crystal & symmetry & method & shear modulus μ [GPa] & Young's modulus of elasticity [GPa] \\
\hline
La2RuN3 & Immm & r²SCAN & 84 & 214 \\
ordered MoSe$_{0.5}$S$_{1.5}$ & P3m1 & r2SCAN+rVV10 & 39 & 94 \\
TiTa3O8 & Immm & GGA-PBEsol & 95.2 & 252 \\
Cs2MnCl6 & Fm-3m & r2SCAN+U+rVV10 & 8 & 21 \\
Mn3SnB & Pm-3m & r²SCAN & 62 & 145 \\
MnNi$_{4}$Be$_{2}$Ga & P4/mmm & r²SCAN & 104 & 261 \\
Mn3FeSi4 & R3 & r²SCAN & 113 & 282 \\
HfTa$_{2}$N$_{4}$H$_{2}$ & R-3m & GGA-PBEsol & 84.3 & 199 \\
KCuVF$_{7}$ & C2/c & r2SCAN+U & 17 & 45 \\
BaCoO2 & C2 & r²SCAN & 32 & 84 \\
LaCr$_{2}$Fe$_{2}$Al$_{8}$ & Fmmm & r²SCAN & 78 & 185 \\
Co$_{12}$Pd$_{4}$N$_{3}$ & I4/mmm & r²SCAN & 90 & 236 \\